Calculations on scandium gallium aluminum nitride (ScGa$_2$AlN$_4$) in P3m1 (biaxial ε$_∥$ = +3.6%, (0001) plane) with GGA-PBE yield an electron effective mass m* of 0.21 m₀.
With optB88-vdW, we obtain for yttrium scandium indium nitride (YSc$_2$InN$_4$) in R$\bar{3}$m (-3.6% uniaxial deformation along [0001]) an electron effective mass m* of 0.41 m₀.
Calculations on MgCd$_5$S$_3$Se$_3$ in P3m1 with WC yield an electron effective mass m* of 0.09 m₀.
With GGA-PBE, we obtain for magnesium zinc aluminum oxide (MgZnAl$_4$O$_8$) in F$\bar{4}$3m (biaxial ε$_∥$ = +1.5%, (001) plane) an electron effective mass m* of 0.35 m₀.
With GGA-PBE, we obtain for tin zirconium hafnium oxide (Sn$_2$ZrHfO$_6$) in R3m an electron effective mass m* of 0.40 m₀.
Calculations on matlockite-type SrFCl in P4/nmm (+1.2% biaxial strain in the (001) plane) with GGA-PBE yield an electron effective mass m* of 0.39 m₀.
With GGA-PBEsol, we obtain for cubic cesium antimonide in Fm$\bar{3}$m (+2.4% uniaxial deformation along [110]) an electron effective mass m* of 0.16 m₀.
With GGA-PBE, we obtain for BaMgF$_2$Cl$_2$ in R$\bar{3}$m an electron effective mass m* of 0.87 m₀.
With LAK, we obtain for GeSn$_2$N$_4$ in Pm an electron effective mass m* of 0.16 m₀.
With LDA, we obtain for Cd2Cl3Br in P3m1 an electron effective mass m* of 0.32 m₀.
Calculations on K$_2$SbNbO$_6$ in Pmm2 (under biaxial strain of -3% in the (100) plane, other dimensions fixed) with RPBE yield an electron effective mass m* of 0.27 m₀.
With r2SCAN+D3(BJ), we obtain for a 2D form of tin cadmium selenide (SnCdSe$_2$) (+1.5% uniaxial strain along the shortest lattice vector) an electron effective mass m* of 0.32 m₀.
Calculations on Tl$_4$Ga$_4$S$_3$Se$_5$ in P3m1 (biaxial ε$_∥$ = -1%, (0001) plane) with PBE+D3(BJ) (remark: doubtful: the gap is so narrow that the bands may be inverted) yield an electron effective mass m* of 0.05 m₀.
With GGA-PBE, we obtain for KMgSb in P4/nmm an electron effective mass m* of 0.28 m₀.
Calculations on Al$_2$SeS in R3m (cell parameters taken from Ga$_2$SeS) with PBE+D3(BJ) yield an electron effective mass m* of 0.43 m₀.
With WC, we obtain for indium gallium phosphide (In$_2$GaP$_3$) in I$\bar{4}$m2 (under biaxial strain of -3% in the (110) plane, other dimensions fixed) an electron effective mass m* of 0.11 m₀.
With PBE+D3(BJ), we obtain for lead mercury zinc sulfide (PbHgZn$_6$S$_8$) in P3m1 (cell parameters taken from CdHgZn$_6$S$_8$) an electron effective mass m* of 0.98 m₀.
With rev-vdW-DF2, we obtain for GeSnS$_2$ in P4mm (remark: doubtful: the gap is so narrow that the bands may be inverted) an electron effective mass m* of 0.29 m₀.
Calculations on potassium phosphide in P6$_3$/mmc (+5.4% [1$\bar{1}$00]/[0001] shear strain) with LDA yield an electron effective mass m* of 0.14 m₀.
Calculations on cesium silver chloride (CsAgCl$_2$) in Cmcm with SCAN yield an electron effective mass m* of 0.39 m₀.
Calculations on La2Y2N3F3 in Pm with GGA-PBE yield an electron effective mass m* of 0.59 m₀.
With GLLB-SC, we obtain for zinc-blende AlAs in F-43m an electron effective mass m* of 0.32 m₀. Experiment gives it an electron mass of 0.71 m_e (density-of-states, X minimum).
With r²SCAN, we obtain for Al$_4$N$_3$F$_3$ in C2 an electron effective mass m* of 0.38 m₀.
With GGA-PBE, we obtain for Mg$_3$Zn$_3$SSe$_5$ in Cm an electron effective mass m* of 0.14 m₀.